## Al substituting for Ni at the Σ5 (310)[001] symmetric tilt grain boundary in CsCl-type NiAl, one antisite atom per 0.78 nm²
r2SCAN results
remark: not checked against measurements
energy change on moving the solute from a substitutional site in bulk NiAl to the most stable segregation site: -0.93 eV